DFT results

B3LYP-D4/C-PCM with no outer waters predicts that [Cu(C6H5O)(H2O)5]+ in aqueous media (octahedral, doublet, ligand bound by 1 phenolic O; ligand, in any protonation state: phenolate) has a bond length from Cu to the ligand's phenolic O of 1.905 Å, a d_min(Cu–OH2) of 2.051 Å and a greatest copper–oxygen bond length to an aqua ligand of 2.272 Å.